DFT results

Ca₂RuPt₃ (R-3m, rhombohedral)
functional: optB88-vdW
near-Fermi-level density of states (DOS, window half-width ≈ 0.4 eV): 0.792 states/eV per atom

ZrTi3Ta4Si4 (I4mm)
functional: r²SCAN+SOC
near-Fermi-level density of states (DOS, window half-width ≈ 0.4 eV): 0.500 states/eV per atom
enthalpy of mixing ΔH_mix from the P4/nmm end members ZrTaSi and TiTaSi: 14.04 meV atom⁻¹

Sc6In4AlGa (I4/mmm)
functional: HSE
near-Fermi-level density of states (DOS, window half-width ≈ 0.4 eV): 0.601 states/eV per atom
highest phonon frequency at q = 0 for the cell used in the calculation: 299.2 cm-1

Pt₈Ag (I4/mmm, tetragonal)
functional: BEEF-vdW
near-Fermi-level density of states (DOS, window half-width ≈ 0.4 eV): 1.496 states/eV per atom